DFT results

[HSE06] H interstitial near the interface between HfO2 and In-terminated InP(001), 4.5 Å into the InP from interface 2, the lower cation-terminated (001) face of InP against HfO2, bonded to 1 H at charge +1, bonded to 1 In at charge -1 (remark: one site in one model; one charge is only metastable; the defect moves or rebonds away from this site; its depth differs with its charge; this method missed its lab check): thermodynamic charge-state transition energy (+1/0) from the valence band top of InP = 3.12 eV, CTL (+1/0) depth below the InP CBM = -1.80 eV, thermodynamic charge-state transition energy (+1/0) measured from the valence band top of amorphous HfO2 = 4.65 eV, Ec − E(+1/0), amorphous HfO2 = 0.91 eV, thermodynamic charge-state transition energy (+1/-1) from the valence band top of InP = 2.07 eV, CTL (+1/-1) depth below the InP CBM = -0.75 eV
[HISS] vacant In site near the interface of Al2O3 with In-terminated InP(001), site 0.2 Å inside InP from interface 1, where the upper (001) face of InP, terminated by cations, meets Al2O3, with 3 O and 2 P nearest neighbours (remark: one site in one model; the defect moves or rebonds away from this site; includes a wider rearrangement of the stack; the same calculation in HSE06 missed its lab check): thermodynamic charge-state transition energy (+3/+1) from the valence band top of InP = 1.07 eV
[HSE06] Ga_As near the interface of pseudomorphic In0.5Ga0.5As on InP(001), 3.8 angstroms inside the In0.5Ga0.5As from interface 1, at a site with 2 Ga and 2 In bonds (remark: one site in one model; one charge is only metastable; this method missed its lab check): thermodynamic charge-state transition energy (+1/0) from the valence band top of InP = 0.42 eV, CTL (+1/0) depth below the InP CBM = 0.90 eV, thermodynamic charge-state transition energy (-1/-2) from the valence band top of In0.5Ga0.5As = 0.75 eV, CTL (-1/-2) depth below the In0.5Ga0.5As CBM = -0.24 eV, thermodynamic charge-state transition energy (-1/-2) from the valence band top of InP = 1.21 eV, CTL (-1/-2) depth below the InP CBM = 0.11 eV